r2SCAN+rVV10 gives SiHMe3 adsorbed on bare Ir(111) (coverage 0.98 per nm², intact) (remark: at best metastable, as a reacted form is lower in r2SCAN+rVV10) a shortest nonbonded distance from adsorbate H to surface Ir of 2.45 Å and a largest change in C-H bond length on adsorption of 0.011 Å.